Calculated properties

According to GW (G₀W₀@PBE), β-silicon carbide ((111) biaxial strain, ε = +2%) has a calculated lowest direct band-gap energy E_dir of 5.397 eV. Experimentally, unstrained SiC (3C, F-43m) has a smallest direct gap of 6.0 eV (298 K). According to HSE06@PBE, β-germanium nitride has a calculated lowest direct band-gap energy E_dir of 3.430 eV. At the LDA level, Sc₂InN₃ (No. 71) (-3.6% strain along [100], no Poisson relaxation) shows a calculated lowest direct band-gap energy E_dir of 1.534 eV. At the GW (G₀W₀@PBE) level, AlInGa2S6 (R3) shows a calculated lowest direct band-gap energy E_dir of 1.985 eV.